Computed values

With HSE06 on r2SCAN geometries, we obtain for an O atom (bonded to 2 In, 1 Ga and 1 Zn at 1.88 to 2.32 Å) in amorphous InGaZnO₄ cooled from the melt at 3 K/ps (defect-free, quenched sample 4) (remark: such values missed their lab check; a learned potential made the glass; the sign means little, as η is near 1) a ¹⁷O quadrupole coupling C_Q (eQV_zz/h) of -3.30 MHz.
With HSE06 on r2SCAN geometries, we obtain for an O atom (bonded to 2 Ga and 1 Zn; 2.77 Å from the defect) at interstitial H (charge -1; as H on metal; nearest metals Zn at 1.6 Å, Ga at 2.2 Å, Zn at 2.7 Å, Ga at 2.9 Å and In at 3.0 Å) in amorphous 1:3:2 indium-gallium-zinc oxide (remark: such values missed their lab check; a learned potential made the glass; usually not the lowest form at this charge) a ¹⁷O quadrupole coupling C_Q (eQV_zz/h) of 4.24 MHz.
Calculations on an O atom (bonded to 4 In at 2.10 to 2.27 Å) in amorphous 4:1:1 indium-gallium-zinc oxide (defect-free, quenched sample 3) with r2SCAN with semicore states (remark: such values missed their lab check; a learned potential made the glass) yield a ¹⁷O quadrupole coupling C_Q (eQV_zz/h) of 1.51 MHz.
With HSE06 on r2SCAN geometries, we obtain for an O atom (bonded to 2 In and 1 Ga; 3.86 Å from the defect) at interstitial H (charge +1; as a hydroxyl; nearest metals Ga at 2.3 Å, Zn at 2.5 Å, In at 2.7 Å, Ga at 2.7 Å and Zn at 2.8 Å) in amorphous 2:1:1 indium-gallium-zinc oxide (remark: such values missed their lab check; a learned potential made the glass) a ¹⁷O quadrupole coupling C_Q (eQV_zz/h) of 6.60 MHz.
Calculations on an O atom (bonded to 1 In and 2 Ga; 3.40 Å from the defect) at interstitial H (charge +1; as a hydroxyl; nearest metals In at 2.7 Å, Ga at 2.7 Å, In at 2.7 Å, Ga at 2.8 Å and In at 2.9 Å) in a-In-Ga-O (cation ratio In:Ga = 1:1) with r2SCAN meta-GGA (remark: such values missed their lab check; a learned potential made the glass; includes a lasting rearrangement of the glass) yield a ¹⁷O quadrupole coupling C_Q (eQV_zz/h) of 5.45 MHz and a quadrupolar asymmetry parameter ηQ of 0.41.
With r2SCAN with semicore states, we obtain for an O atom (bonded to 1 In, 1 Ga and 2 Zn at 1.97 to 2.20 Å) in amorphous 2:2:1 indium-gallium-zinc oxide (defect-free, quenched sample 4) (remark: such values missed their lab check; a learned potential made the glass) a ¹⁷O quadrupole coupling C_Q (eQV_zz/h) of 1.77 MHz.
With HSE06 on r2SCAN geometries, we obtain for an O atom (bonded to 2 In and 1 Zn; 3.66 Å from the defect) at an O vacancy holding two H (charge 0; as two H on metals; the missing O was bonded to 4 In; nearest metals In at 2.3 Å, In at 2.6 Å, In at 2.6 Å, In at 2.8 Å and Zn at 3.0 Å) in a-In-Zn-O (cation ratio In:Zn = 1:2) (remark: such values missed their lab check; a learned potential made the glass) a ¹⁷O quadrupole coupling C_Q (eQV_zz/h) of 3.82 MHz.
Calculations on an O atom (bonded to 1 In, 1 Ga and 1 Zn; 2.71 Å from the defect) at an O vacancy holding two H (charge 0; as two H on metals; the missing O was bonded to 3 In and 1 Zn; nearest metals Zn at 2.1 Å, In at 2.2 Å, In at 2.3 Å, In at 2.5 Å and Zn at 3.1 Å) in amorphous 4:2:3 indium-gallium-zinc oxide with LAK on r2SCAN geometries (remark: such values missed their lab check; a learned potential made the glass; the sign means little, as η is near 1) yield a ¹⁷O quadrupole coupling C_Q (eQV_zz/h) of -4.56 MHz.
With LAK on r2SCAN geometries, we obtain for an O atom (bonded to 3 Ga at 1.87 to 1.96 Å) in amorphous Ga2O3 (defect-free, quenched sample 2) (remark: such values missed their lab check; a learned potential made the glass) a ¹⁷O quadrupole coupling C_Q (eQV_zz/h) of 5.23 MHz.
Calculations on an O atom (bonded to 2 In, 1 Ga and 1 Zn at 1.90 to 2.36 Å) in amorphous 2:1:2 indium-gallium-zinc oxide (defect-free, quenched sample 3) with r2SCAN with semicore states (remark: such values missed their lab check; a learned potential made the glass) yield a ¹⁷O quadrupole coupling C_Q (eQV_zz/h) of -3.71 MHz.
Calculations on an O atom (neighbours Zn at 1.90 Å (which has 4 O), Zn at 1.97 Å (4 O), Zn at 1.98 Å (3 O), Zn at 1.99 Å (5 O); 3.06 Å from the defect) at an O vacancy holding one H (charge +1; as H on metal; the missing O was bonded to 4 Zn; nearest metals Zn at 2.0 Å, Zn at 2.0 Å, Zn at 2.0 Å, Zn at 3.0 Å and Zn at 3.4 Å) in amorphous In-Ga-Zn oxide (In:Ga:Zn = 1:1:4) with HSE06 on r2SCAN geometries (remark: such values missed their lab check; a learned potential made the glass) yield a ¹⁷O quadrupole coupling C_Q (eQV_zz/h) of -1.58 MHz and a quadrupolar asymmetry parameter ηQ of 0.73.
With LAK on r2SCAN geometries, we obtain for an O atom (bonded to 4 In; 3.34 Å from the defect) at interstitial H (charge -1; as H on metal; nearest metals In at 1.8 Å, In at 2.1 Å, In at 2.8 Å, In at 2.8 Å and In at 2.8 Å) in amorphous 10:1:1 indium-gallium-zinc oxide (remark: such values missed their lab check; a learned potential made the glass; usually not the lowest form at this charge) a ¹⁷O quadrupole coupling C_Q (eQV_zz/h) of 0.99 MHz.